First-principles data

* Ta2N [P-3m1], isolated 1.24 nm thick (10-10) slab, 14 atomic layers, both faces Ta-terminated and cut 0.89 Å above the next Ta layer: r2SCAN meta-GGA (remark: magnetic here, unlike the bulk, perhaps spuriously; functionals differ widely on its moments) maximum atomic magnetic moment 0.23 μ_B, minimum atomic magnetic moment m_min (negative when opposite to the largest moment) 0.00 μ_B, Σμ_i over all atoms in the 14-atom cell 0.54 μ_B
* Ti [P63/mmc], free-standing 0.61 nm diameter [2-1-10] nanowire, 5 atoms per repeat: PBEsol on rescaled r²SCAN geometries (remark: partly reconstructed from the ideal cut) maximum atomic magnetic moment 1.41 μ_B, minimum atomic magnetic moment m_min (negative when opposite to the largest moment) -0.07 μ_B, Σμ_i over all atoms in the 5-atom cell 1.55 μ_B
* Mo3Si [Pm-3n], free-standing 0.43 nm diameter [110] nanowire, 7 atoms per repeat, as Mo5Si2: r2SCAN meta-GGA (remark: magnetic here, unlike the bulk, perhaps spuriously; functionals differ widely on its moments; a lower magnetic state may have been missed) maximum atomic magnetic moment 0.79 μ_B, minimum atomic magnetic moment m_min (negative when opposite to the largest moment) -0.74 μ_B, Σμ_i over all atoms in the 7-atom cell 0.01 μ_B
* Al3Ti [I4/mmm], isolated 1.83 nm thick (112) slab, D022 structure, 8 atomic layers: PBEsol on rescaled r²SCAN geometries (remark: functionals differ widely on its moments) maximum atomic magnetic moment 0.00 μ_B
* Ni [Fm-3m], isolated 1.2 nm thick (111) slab, 6 atomic layers: RPBE on rescaled PBEsol geometries maximum atomic magnetic moment 0.72 μ_B, minimum atomic magnetic moment m_min (negative when opposite to the largest moment) 0.67 μ_B, Σμ_i over all atoms in the 6-atom cell 4.20 μ_B
* Ir [Fm-3m], (111) cleavage through a layer of substitutional Mn on Ir sites, 3.91 Mn per nm² or 1 per 4 primitive cells of the plane, neutral cell, cut between atomic planes 2.22 Å apart: r2SCAN meta-GGA maximum atomic moment m_max in the large-separation limit of rigid cleavage 3.77 μ_B
* MoSi2 [I4/mmm], isolated [100] nanowire with a diameter of 2.04 nm, made, 78 atoms per repeat, as Mo26Si52: PBEsol on rescaled r²SCAN geometries (remark: functionals differ widely on its moments; its moments gain little, and may vanish with more k-points) maximum atomic magnetic moment 0.00 μ_B
* TaN [P-6m2], mode I cleavage on (01-12), WC-type structure, cut between atomic planes 0.42 Å apart, with N outermost on one side and Ta on the other: r2SCAN meta-GGA (remark: r2SCAN probably overstates the clean faces' magnetism) largest magnetic moment on any atom after rigid separation by 1.4 Å 0.36 μ_B, largest magnetic moment on any atom after rigid separation by 1.9 Å 0.51 μ_B, largest magnetic moment on any atom after rigid separation by 2.6 Å 0.45 μ_B, largest magnetic moment on any atom after rigid separation by 3.6 Å 0.47 μ_B, maximum atomic moment m_max in the large-separation limit of rigid cleavage 0.50 μ_B
* Ru2Si [Pnma], isolated [001] nanowire with a diameter of 0.58 nm, made, 15 atoms per repeat, as Ru10Si5: PBEsol on rescaled r²SCAN geometries (remark: partly reconstructed from the ideal cut; functionals differ widely on its moments) maximum atomic magnetic moment 0.14 μ_B, minimum atomic magnetic moment m_min (negative when opposite to the largest moment) -0.04 μ_B, Σμ_i over all atoms in the 15-atom cell 0.41 μ_B
* NbSi2 [P6222], free-standing 0.87 nm diameter [0001] nanowire, 27 atoms per repeat, as Nb9Si18: RPBE on rescaled r²SCAN geometries (remark: partly reconstructed from the ideal cut; functionals differ widely on its moments) maximum atomic magnetic moment 0.00 μ_B
* MoP [P-6m2], isolated [2-1-10] nanowire with a diameter of 1.21 nm, made, 26 atoms per repeat, as Mo13P13: r2SCAN meta-GGA (remark: magnetic here, unlike the bulk, perhaps spuriously; functionals differ widely on its moments; another spin state competes; another spin state is nearly tied, and may conduct very differently) maximum atomic magnetic moment 1.02 μ_B, minimum atomic magnetic moment m_min (negative when opposite to the largest moment) -0.04 μ_B, Σμ_i over all atoms in the 26-atom cell 4.71 μ_B
* Co [P63/mmc], cleavage on the (01-12) plane, cut between atomic planes 0.97 Å apart: DFT (PBEsol) largest magnetic moment on any atom after rigid separation by 0.15 Å 1.68 μ_B, largest magnetic moment on any atom after rigid separation by 0.3 Å 1.73 μ_B, largest magnetic moment on any atom after rigid separation by 0.45 Å 1.76 μ_B, largest magnetic moment on any atom after rigid separation by 0.6 Å 1.79 μ_B, largest magnetic moment on any atom after rigid separation by 0.8 Å 1.82 μ_B, largest magnetic moment on any atom after rigid separation by 1.05 Å 1.85 μ_B